AMSET (on r²SCAN's bands) predicts that CdZnGe<sub>2</sub>AsP<sub>3</sub> in P1, #1 (wavelength: 670, thickness: 2000, diameter: 20, bias: 3, gap: HSE06, bands: semilocal) has a mobility of electrons in the photodiode of 1395.9 cm²/(V s) and a mobility of holes in the photodiode of 342.3 cm²/(V s).